Computed values

monoclinic Y$_{5}$Ru$_{2}$ (C2/c, #15) by r2SCAN => net magnetic moment μ 0.00 Bohr magnetons per atom
orthorhombic K$_{2}$PdS$_{2}$ (Immm, #71) by r2SCAN => calculated band gap 1.30 eV
monoclinic potassium tetraiodoaurate(III) (P2$_{1}$/c, #14) by r2SCAN+rVV10 => bulk elastic modulus 15 GPa
(010)-oriented orthorhombic HgCd$_{2}$SeS$_{2}$ surface (Cmc2$_{1}$, #36) by r2SCAN+rVV10 => surface energy γ 0.42 J/m^2
cubic CuMg$_{3}$Hg$_{12}$S$_{16}$ (I-43m, #217) by r2SCAN+rVV10 => shear modulus μ 12 GPa, Young modulus 35 GPa
orthorhombic BiTiO$_{3}$Cl (Pnma, #62) by HSE06 => formation energy -2.07 eV per atom
geikielite (MgTiO3) (R-3) by r2SCAN+U (on a learned potential's structures, which DFT didn't relax again where its forces were small, with any size correction from that potential's own relaxations) => interstitial Cu migration barrier along the lowest-energy path 1.653 eV
orthorhombic HfSb (Cmcm, #63) by r2SCAN => specific surface energy of the easiest face in its most favourable termination 0.86 J/m^2
monoclinic Ti$_{6}$N$_{5}$ (C2/m, #12) by r2SCAN+rVV10 => volume 10.2 Å³ per atom
orthorhombic Al2GaInO6 (Pna21) by r2SCAN => net magnetic moment μ 0.00 Bohr magnetons per atom
monoclinic Sr$_{23}$GeNb$_{4}$O$_{32}$ (Cm, #8) by r2SCAN => calculated band gap 1.07 eV
BaGaN (Cmcm) by r2SCAN+rVV10 => area-weighted mean surface energy from the Wulff construction 0.65 J/m^2, surface area fraction of the dominant form on the equilibrium crystal shape 54 %, equilibrium morphology flatness 1.094, elongation of the Wulff shape 1.24, equilibrium crystal shape (ECS) sphericity Ψ 0.89, nanoparticle formation energy (size 5 nm) -0.563 eV per atom
Ga4AlN5 (I-4m2) by HSE06 => calculated band gap 3.41 eV [observed: Al0.2Ga0.8N (alloy, P63mc): optical gap 3.88 eV (film, 298 K, n-type, on sapphire, transmission cut-off near 320 nm, optical transmission)]
monoclinic Na$_{3}$GdI$_{3}$Br$_{3}$ (Cm, #8) by r2SCAN+rVV10 => volume 33.9 Å³ per atom
tetragonal LiBaN (P4$_{2}$/mmc, #131) by r2SCAN => calculated density 4.25 g cm⁻³, E$_{hull}$ (compound itself excluded from the hull) 55 meV/atom, cohesive energy 3.29 eV per atom, N(E$_{F}$) 0.04 per eV per atom
(011)-oriented beta-nickelous oxalate surface by r2SCAN+rVV10 (remark: about 0.3 eV less on a face of like energy) => χ (semilocal DFT) 4.84 eV, depth of the valence band maximum below the vacuum level in semilocal DFT 7.73 eV